First-principles data

tetragonal zirconium titanium nitride (ZrTi2N3) (I4/mmm), neutral V_Zr, 30-atom supercell / r2SCAN+D3(BJ) / electronic density of states near the Fermi level (within about 0.4 eV): 0.326 states/eV per atom
HfZrMo2Si2 (Pmc21), neutral Hf-on-Zr antisite, 24-atom cell / DFT-PBEsol / electronic density of states near the Fermi level (within about 0.4 eV): 0.456 states/eV per atom
CaLaSn (P63/mmc), neutral Sn-on-Ca antisite, 36-atom cell, from the pure elements / DFT-r2SCAN / ΔE_f: 0.3 eV
orthorhombic tungsten molybdenum nitride (WMoN) (Imma), (110) facet, 7.5 Å thick layer / DFT-PBE / γ_surf: 2.6 J/m^2
HfB2, (11-20) film, about 8 Å thick, with Lu for the outermost Hf / DFT-r2SCAN / work function φ: 3.3 eV
2H-tungsten ditelluride, ultrathin sheet, layer count 1 / DFT-PBE / electron affinity (EA): 3.7 eV
hexagonal intermetallic WCu5 (P6_322), (10-10) facet, 11.7 Å thick layer / DFT-PBE / mean NN distance: 2.533 angstrom / extent of the slab's atomic coordinates along the surface normal: 10.42 angstrom / minimum atomic pair distance r_min: 2.481 angstrom
La3Al11 (C2/m), Sn substituting for Al (12-fold site), 1 in 22 / DFT-r2SCAN / electronic density of states near the Fermi level (within about 0.4 eV): 0.369 states/eV per atom